Computed values

[r²SCAN] (100)-oriented ScTiCo2Si2 surface [P21/m, monoclinic]: work function Φ = 2.59 eV
[r²SCAN] CsTi2Ir8Sb2 [P4/mmm, tetragonal]: G = 70 GPa, Young's modulus of elasticity = 168 GPa
[r2SCAN+rVV10] LiIn5Se4S4 [F-43m, cubic]: density = 5.00 g cm⁻³, decomposition energy (negative if stable) = 1 meV atom⁻¹, cohesive energy (E_coh) = 3.55 eV atom⁻¹
[r2SCANh] In16Ga15Si2P31 [P1, triclinic]: calculated band-gap energy (incl. SOC) = 1.63 eV, density = 4.44 g cm⁻³, decomposition energy (negative if stable) = 41 meV atom⁻¹
[HSE06] Cu2HgAl2Te5 [C2221, orthorhombic]: calculated band gap = 1.61 eV
[r²SCAN] (311)-oriented Co24OsPt23 surface [Cmmm, orthorhombic]: energy of adsorption of H2O (r²SCAN meta-GGA) = -0.58 eV, energy of adsorption of NH3 (r²SCAN meta-GGA) = -1.19 eV, H2O adsorption energy minus NH3 adsorption energy with the r2SCAN meta-GGA functional = 0.61 eV
[r2SCAN+U] VP2O7 [P21, monoclinic] (remark: the magnetic order is undecided): net magnetic moment μ = 0.10 Bohr magnetons per atom
[HSE06] TiO2 [P6222, hexagonal]: net magnetic moment μ = 0.00 Bohr magnetons per atom